formula, symmetry, case, method, remark, result
Co3PdSi4, R3, at 8 GPa, GGA-PBEsol, -, cell length a 6.253 Å; cell length c 7.793 Å; crystal density 7.468 g cm⁻³; average nearest-neighbor distance 2.311 Å; shortest center-to-vertex distance in the Co coordination polyhedron 2.300 Å; longest Co–neighbour distance in the first coordination sphere 2.761 Å
W2ReO9, #65, -, GGA-PBEsol, -, crystal density 6.460 g cm⁻³; average nearest-neighbor distance 1.892 Å; cell length a 7.412 Å; unit-cell parameter b 12.76 Å; cell length c 3.794 Å; ⟨d⟩ from the Re site to its 6 NNs 1.886 Å
La2Si2O7, Fd-3m, -, GGA-PBE, -, frequency of the lowest Γ-point optical mode (negative values denote imaginary frequencies) 42.81 cm-1
Ba3HfSnO7, #107, -, MACE-MPA-0 (machine-learned potential), -, heat of formation -2.9 eV per atom
IrNiCu, #42, -, optB88-vdW, doubtful: it includes the strain energy of another functional's geometry, heat of formation 0.2 eV per atom
ScGa5Al2O12, #146, -, GGA-PBEsol, -, directionally averaged hole effective mass (harmonic mean) 2.190 mₑ
SiGe, #164, -, BLYP, -, frequency of the lowest Γ-point optical mode (negative values denote imaginary frequencies) 84.14 cm-1
HfWO5, #107, -, HSE06@PBE, -, calculated band gap 3.3 eV
Pd7Al2Ga2, #187, -, GGA-PBE, -, D(E) averaged from about 0.4 eV below to about 0.4 eV above E_F 0.378 states/eV per atom
KRbH2, #123, -, GGA-PBEsol, doubtful, m_e* 0.41 mₑ
Hf8C5, #166, at the lattice parameters of Ti8C5, WC, -, D(E) averaged from about 0.4 eV below to about 0.4 eV above E_F 0.364 states/eV per atom
TaW2MoS8, #25, -, GFN1-xTB (tight binding), -, cell volume per atom 17 Å³/atom
ZrPdSe4, #10, "ε_[001] = -2.4%, uniaxial", DFT-LDA, -, cell volume per atom 21 Å³/atom
monoclinic indium niobate, -, "+3.6% shear, axes [001] and [010]", GGA-PBE, doubtful, directionally averaged hole effective mass (harmonic mean) 2.093 mₑ
Rb5AgTe3, #189, pressurized to 1 GPa, r²SCAN, -, cell length a 9.600 Å; cell length c 5.034 Å; crystal density 3.794 g cm⁻³; average nearest-neighbor distance 3.212 Å; shortest center-to-vertex distance in the Te coordination polyhedron 2.782 Å; longest Te–neighbour distance in the first coordination sphere 2.782 Å
Sn2Cu5Te7, C2, -2% uniaxial strain along [001], GGA-PBEsol, -, longest Cu–neighbour distance in the first coordination sphere 2.539 Å; mean transverse normal strain 0.764 %
LiIn, Pm-3m, on the lattice of RhIn, PBE+SOC, -, D(E) averaged from about 0.2 eV below to about 0.2 eV above E_F 0.257 states/eV per atom; mean Fermi speed 12.59 10⁵ m/s
W2Se3S, #8, -, r2SCAN+rVV10, -, cell volume per atom 20 Å³/atom
Mg2Cd2ZnHgTe6, #1, "C2 ordered phase, 75% dissimilar pairs", DFT-LDA, -, energy difference ΔE with respect to the C2 arrangement having 50% dissimilar-atom pairs 0.830 meV per atom
MgLu2O4, #139, -, r²SCAN, -, m_e* 0.51 mₑ
Sr3ZnPtO6, #167, -, GGA-PBE, -, heat of formation -2.0 eV per atom
CrFe4B2Si, #140, pressurized to 2.5 GPa, GGA-PBE, -, calculated band gap 0.0 eV
Cd2ZnTe3, Imm2, -0.75% uniaxial strain along [001], MACE-MPA-0 (machine-learned potential), -, cell volume per atom 34 Å³/atom
Mg2ZnO3, Immm, -, RPBE+D3, doubtful: it includes the strain energy of another functional's geometry, heat of formation -2.2 eV per atom
GeSiO4, #216, -, GGA-PBEsol, -, m_e* 0.47 mₑ
SrCaFe2O6, #123, -, SevenNet-l3i5 (machine-learned potential), -, elastic stiffness constant C44 61.60 GPa
ZrWSn2Se4S4, #12, (100)-plane biaxial strain: +1.5%, revPBE, -, strain energy E_s 1.899 meV per atom; average of the two in-plane principal stresses (tension taken as positive) 0.799 GPa
TaSi2Ge3, #156, -, PET-OMat-S (machine-learned potential), -, cell volume per atom 23 Å³/atom
Ba2TiRuO6, #123, -, GGA-PBE, -, net magnetic moment μ 0.1 μ_B/atom
TiTaVSi6, #3, "ε_[010] = +1%, uniaxial", PET-MAD-S 1.6 (machine-learned potential), -, strain energy E_s 1.398 meV per atom; uniaxial stress (tension positive) 3.404 GPa
SiWO5, #6, (001)-plane biaxial strain: +1.5%, MACE-MPA-0 (machine-learned potential), -, strain energy E_s 1.533 meV per atom; average of the two in-plane principal stresses (tension taken as positive) 1.107 GPa
Hf2ZrTi2N5, Imm2, -, DFT-LDA, -, D(E) averaged from about 0.2 eV below to about 0.2 eV above E_F 0.360 states/eV per atom